First-principles data

* native oxide of Co metal (wurtzite CoO(0001) model, 5.7 bridging OH groups per nm²), inhibitor layer of ethanol (bound by EtOH + OH* → C2H5O* + H2O), A = 1.40 nm², θ = 0.7 molecules nm⁻²: r2SCAN+rVV10 mean length of the O-Co bonds to the surface 1.98 Å, mean Bader charge of a molecule's largest adsorbed fragment -0.67 e, change in the cell's dipole moment from the uninhibited surface (positive if its positive end points outward) 0.09 e Å